{"formula": "am-Ga2O3", "case": "O atom (neighbours Ga at 1.76 Å (which has 4 O), Ga at 1.90 Å (4 O), Ga at 2.05 Å (6 O); 3.6 Å from the defect) at an O vacancy with one H 2.3 Å away (charge -1; as H on metal; the missing O was bonded to 3 Ga; the metals nearest to the vacant site are Ga at 1.0 Å, Ga at 1.7 Å, Ga at 3.0 Å, Ga at 3.5 Å and Ga at 3.6 Å)", "xc": "r²SCAN", "remark": "such values missed their lab check; a learned potential made the glass; metals trap two of the electrons; includes a lasting rearrangement of the glass", "nuclear quadrupole coupling constant C_Q of ¹⁷O [MHz]": 5.69, "asymmetry η_Q of the quadrupole coupling tensor": 0.64}
{"formula": "rutile SnO2", "sg": "P42/mnm", "case": "Ga on Sn's site next to a vacancy of O, charge +2, spin 1/2, about Cs symmetry, nucleus: O with 1 Ga at 1.96 Å and 2 Sn at 2.11 Å, 2.74 Å from the atom with the most spin, mean of 2 alike", "xc": "HSE", "net p-electron spin within the atom's projector augmented-wave sphere [electrons]": 0.026}
{"formula": "amorphous In-Zn-O with In:Zn = 1:1", "case": "Zn atom (neighbours O at 1.89, 1.97 and 2.06 Å; H at 1.60 Å; nearest metal Zn at 2.80 Å; 1.6 Å from the defect) at interstitial H (charge -1; as H on metal; nearest metals Zn at 1.6 Å, In at 2.0 Å, Zn at 2.4 Å, Zn at 2.7 Å and Zn at 3.1 Å)", "xc": "LAK on r2SCAN geometries", "remark": "such values missed their lab check; a learned potential made the glass; usually not the lowest form at this charge; includes a lasting rearrangement of the glass; the sign means little, as η is near 1", "zinc-67 quadrupolar coupling C_Q [MHz]": -19.3, "asymmetry η_Q of the quadrupole coupling tensor": 0.98}
{"formula": "Cl-passivated Si(111) (one Cl per top-layer Si)", "case": "one impact of a neutral 50 eV Ar atom, normal incidence, aimed 0.1 Å from the highest Si atom, on a line passing 0.10 Å from an Cl 2.1 Å above the top and 0.10 Å from an Si at the top, slab at 0 K, depths below the host's highest atom, negative above it", "xc": "r2SCAN molecular dynamics", "remark": "one trajectory, not a mean", "lattice kinetic energy of the slab at time 47.3 fs [eV]": 40.11, "lattice kinetic energy of the slab at time 72.2 fs [eV]": 22.62, "lattice kinetic energy of the slab at time 98.8 fs [eV]": 9.31, "lattice kinetic energy of the slab at time 123.9 fs [eV]": 4.43, "lattice kinetic energy of the slab at time 150.9 fs [eV]": 6.85, "lattice kinetic energy of the slab at time 177.9 fs [eV]": 7.21}